DFT results

According to HSE06, Y2MnZrS6 in R3 (-1.6% biaxial strain in the (10-10) plane) has a theoretical band gap of 2.50 eV.
At the r2SCAN level, ordered Cd0.25Hg0.75Te in Pmn21 ((001) biaxial strain, ε = -2.25%) shows a theoretical band gap of 0.00 eV.
At the HSE06 level, GaHgCsF6 in P312 (+1.5% shear, axes [11-20] and [1-100]) shows a theoretical band gap of 5.18 eV.
According to HSE06, MnPbZnMgO6 in R3 has a theoretical band gap of 2.47 eV.
According to BLYP, HfSiO4 in I41/amd (uniaxial ε_[110] = +1.5%, ε_⊥ = 0) has a theoretical band gap of 5.22 eV. Experiment gives unstrained HfSiO4 (amorphous) a band gap of 6.0 eV.
According to HSE06+D3(BJ), AgC4N3 in Ima2 (at 4 GPa) has a theoretical band gap of 4.48 eV.
According to HSE06, PtHfSe3Te in Cm (under an applied pressure of 1.5 GPa) has a theoretical band gap of 0.00 eV.
At the LDA level, RuB in P-6m2 shows a theoretical band gap of 0.00 eV.
At the HSE06 level, BiNa2Cs in Fm-3m shows a theoretical band gap of 0.55 eV.
According to PBEsol, K3SbO4 in P-43n has a theoretical band gap of 2.66 eV.
At the PBEsol level, PdRu3Sc4 in Cmmm shows a theoretical band gap of 0.00 eV.
According to r2SCAN, Ni2YB2 in Fddd has a theoretical band gap of 0.00 eV.
According to HSE06, Cu13Pd2 in P-1 has a theoretical band gap of 0.00 eV.
According to HSE06, Bi2SbS2 in C2/m (under biaxial strain of +4.5% in the (001) plane, other dimensions fixed) has a theoretical band gap of 0.82 eV.
According to r²SCAN+D4, AuCu2Ba4 in P1 (ordered, space group Cm) has a theoretical band gap of 0.00 eV.
At the EV93 level, Al2TiLa3O9 in P-3m1 (under an applied pressure of 12 GPa) shows a theoretical band gap of 0.00 eV.